A Ru atom (bonded to 7 C, and to 3 Ru of the surface) of intact adsorbed tricarbonyl(2,3-dimethylbutadiene)ruthenium on (2×2)-O_hcp/Ru(0001) at θ_O = 0.25 (surface coverage 0.99 nm⁻²) was studied in r2SCAN ΔSCF on r2SCAN+rVV10 geometries (remark: its lab check passed, but had no case like this; at best metastable, as a reacted form is lower; less sure for a transition metal in a compound), where its Ru 3d5/2 core-level binding energy relative to E_F (calibrated against one experimental peak) equals 280.73 eV, its ruthenium 3d5/2 core-electron binding energy shift (ΔCEBE) from the same level in the substrate equals 0.73 eV, its initial-state term of ΔE_B(Ru 3d5/2) relative to the substrate line equals 0.22 eV and its relaxation contribution to the Ru 3d5/2 chemical shift with respect to the substrate peak equals 0.51 eV.